Calculated properties

W4Ta2Er4TlRbO24 (P-1) by PBE0 → static dielectric constant 9
Ti3Mg2O8 (Pmn21) by r2SCANh → static dielectric constant 30
Sn2Li2Te3 (R-3m) by r2SCAN+rVV10 → static dielectric constant 182
Gd5Sc3O12 (P-1) by r2SCAN, with HSE06's ε∞ → static dielectric constant 31
scheelite-type lead(II) tungstate by r²SCAN → static dielectric constant 24 [experiment: static permittivity 21.4 (ceramic, microwave frequency)]
CuB3P2S2 (P-4m2) by HSE → static dielectric constant 8
BiBaO2I (Pnma) by HSE06+D3 → static dielectric constant 15
NbTaBaO6 (P-1) by r2SCANh → static dielectric constant 16
metaboric acid (HBO2) (Pna21) by r²SCAN → static dielectric constant 6 [experiment: HBO2 (II, P21/c): static permittivity 4.21 (ceramic, microwave frequency, cold sintered, 94.5% dense)]
Ta7BiO19 (P-6c2) by HSE → static dielectric constant 53
HfCN2F2 (P4/mmm) by r2SCANh → static dielectric constant 16
SrAl2O7B2 (R32) by PBE0 → static dielectric constant 5
GaTlO3 (P63/mmc) by r²SCAN → static dielectric constant 14
LN (LiNbO3) (P63) by HSE → static dielectric constant 28 [experiment: LiNbO3 (R3c): static permittivity 28 (single crystal, 298 K, component along modulating field)]
Nb8TiZr7O24N8 (P1) by HSE → static dielectric constant 25
cubic BZO by HSEsol → static dielectric constant 51 [experiment: static permittivity 43 (perovskite, 298 K)]